{"compound": "aqueous acid–base equilibrium [WO2(C2H4O2)(OH)2(H2O)] ⇌ H⁺ + [WO2(C2H3O2)(OH)2(H2O)]⁻", "system": "ligand, in any protonation state: acetate", "method": "PBE0-D3(BJ)/SMD//B3LYP-D4 with 12 explicit outer waters", "remark": "the same calculation in ωB97M-V/SMD missed its lab check; the method's mean absolute error on like measurements is 2.2 log units", "acid dissociation constant (pKa) at 25 °C": 1.9}